{"compound": "Si0.5Ge0.5(100), with OH on each dimer's Si and H on its Ge, on alternate sides of the row", "system": "etch step (*Ge)(*GeH)(*Si)Si(OH) + HF(g) + HF(g) → (*GeH)(*Si)SiF(OH) + *GeH + HF(g) (HF breaking the Si-Ge back bond, with a second HF as the proton's relay), at the Si that starts bonded to O at 1.66, Si at 2.36, Ge at 2.39 and Ge at 2.47 Å, whose 2.39 Å bond breaks, 1.22 nm² cell", "method": "transition-state theory on RPBE//r²SCAN+rVV10", "remark": "r2SCAN+rVV10 missed its lab check on barriers; one random arrangement of the alloy", "log₁₀ of the surface reaction rate constant k (s⁻¹) from the adsorbed state at 25 °C": -11.2, "log₁₀ of the surface reaction rate constant k (s⁻¹) from the adsorbed state at 250 °C": -0.9, "log₁₀ of the surface reaction rate constant k (s⁻¹) from the adsorbed state at 600 °C": 4.6}
{"compound": "hydroxylated α-cristobalite SiO2(101) with 4.9 single silanols per nm²", "system": "reaction O-H* + AlMe2(OiPr) → O-AlMe(OiPr)* + CH4 (first ligand exchange), A = 1.63 nm² per surface cell", "method": "transition-state theory on HSE06-D3(BJ)//r²SCAN+rVV10", "remark": "r2SCAN+rVV10 missed its lab check on barriers", "log10 k (s⁻¹) for barrier crossing from the adsorbed state, 100 °C": 6.9, "log10 k (s⁻¹) for barrier crossing from the adsorbed state, 200 °C": 8.3, "log10 k (s⁻¹) for barrier crossing from the adsorbed state, 300 °C": 9.2, "log10 k (s⁻¹) for barrier crossing from the adsorbed state, 400 °C": 9.9}
{"compound": "H-terminated Si(100)-(2×1) with one H per dimer atom", "system": "reaction Si-H* + AlMe3 → Si-AlMe2* + CH4 (ligand exchange on a hydrogen-ended surface), A = 1.18 nm² per surface cell", "method": "transition-state theory on r²SCAN+rVV10", "remark": "not checked against measurements", "log10 k (s⁻¹) for barrier crossing from the adsorbed state, 300 °C": 4.4, "log10 k (s⁻¹) for barrier crossing from the adsorbed state, 400 °C": 5.6}
{"compound": "Cl/Ge(001)-(2×1)", "system": "reaction C (second layer) + Ge (top layer) → C (top layer) + Ge (second layer) (direct exchange between the top two layers; the two bonded atoms swap places directly, with no adatom or vacancy to help), A = 2.56 nm² per surface cell", "method": "transition-state theory on HSE06-D3(BJ)//r²SCAN+rVV10", "remark": "not checked against measurements", "log k (base 10, s⁻¹), 300 °C": -10.2, "log k (base 10, s⁻¹), 400 °C": -6.7, "log k (base 10, s⁻¹), 500 °C": -4.1}